ZnTe (Pmmn), (100) surface, 8.6 Å film | PBEsol | surface energy 0.29 J/m² [measured: ZnTe (F-43m): surface energy 0.56 J/m² ((110) face, fracture energy, fracture experiments)]
trigonal Y2H2BrI3 (P3m1), neutral vacant H site (site 1 of 2), supercell size: 32 atoms | vdW-DF-cx | computed widest gap near the Fermi level 1.553 eV | computed gap between filled and empty levels 0.337 eV
trigonal La2H2Cl3I (P3m1), neutral interstitial Cl, supercell size: 32 atoms | HSE12s | computed widest gap near the Fermi level 4.085 eV | computed gap between filled and empty levels 0.000 eV | net spin moment of the cell 1 μB | largest spin moment on one atom 0.426 μB
orthorhombic Ca-Zn-Ga-Al compound Ca2ZnGa4Al3 (C222), Au atom occupying a Ga lattice site (site 2 of 3), 1 out of 12 | PBEsol | density of states within about 0.4 eV of the Fermi level 0.225 states/eV per atom
rhombohedral Li4SrAs2 (lithium strontium arsenide) (R-3m), (11-20) surface, 10.9-Å-thick slab | HISS | computed smallest direct gap 1.873 eV
palmierite-type Ba3Nb2O8 (R-3m), As atom occupying an O lattice site (2-fold site), 1 out of 16 | DD-r²SCANH | computed widest gap near the Fermi level 2.708 eV | net spin moment of the cell 1 μB | largest spin moment on one atom 0.373 μB
tetragonal Ca2IrPt3Si4 (calcium iridium platinum silicide) (P-4m2), neutral vacant Ca site, supercell size: 30 atoms | HSE06 | density of states within about 0.4 eV of the Fermi level 0.290 states/eV per atom
CaAg2Cu9 (C2/m), neutral Cu vacancy (site 2 of 3), 36-atom cell | PBEsol | density of states within about 0.4 eV of the Fermi level 0.323 states/eV per atom